Crystal; Symmetry; Case; measured; Theory; Result
PtSb; #216; -; -; WC; "density of states within about 0.2 eV of the Fermi level 0.698 states/eV per atom; mean Fermi velocity 7.941 10⁵ m/s"
cubic MoC; Fm-3m; -; -; PBE; density of states within about 0.2 eV of the Fermi level 0.649 states/eV per atom
Au3Bi3In2Sn; P3m1; -; -; LAK; density of states within about 0.2 eV of the Fermi level 0.367 states/eV per atom
MnAl; #221; constrained to the MnFe lattice; unstrained MnAl (τ, P4/mmm): ordered moment 1.94 μB (for Mn); PBEsol; "density of states within about 0.2 eV of the Fermi level 0.997 states/eV per atom; mean Fermi velocity 3.148 10⁵ m/s; spin polarisation near the Fermi level -79.60 %; largest spin moment on one atom 1.567 μB"
In2AuSb3; P-3m1; on the lattice of In2GaSb3; -; r²SCAN; density of states within about 0.2 eV of the Fermi level 0.524 states/eV per atom
Fe₇Mo; #229; -; -; LDA; "density of states within about 0.2 eV of the Fermi level 0.766 states/eV per atom; spin polarisation near the Fermi level 7.60 %; largest spin moment on one atom 2.251 μB"
SbBN₂; #156; 4 GPa; -; PBE; "density of states within about 0.2 eV of the Fermi level 0.236 states/eV per atom; mean Fermi velocity 4.581 10⁵ m/s"
In4Sb3As; P3m1; -; -; r2SCAN+rVV10; density of states within about 0.2 eV of the Fermi level 0.023 states/eV per atom
Zr₃Nb₃C₄; #156; -; -; rev-vdW-DF2; density of states within about 0.2 eV of the Fermi level 0.643 states/eV per atom
Ti₃Se₂Te₄; #156; ε_[112̄0] = +3%, uniaxial; -; vdW-DF; density of states within about 0.2 eV of the Fermi level 0.397 states/eV per atom
CuAl7; C2/m; at 3 GPa; -; PBE; density of states within about 0.2 eV of the Fermi level 0.366 states/eV per atom
CoNiSi₂; #4; ε_[100] = -3.6%, uniaxial; -; r²SCAN; density of states within about 0.2 eV of the Fermi level 0.363 states/eV per atom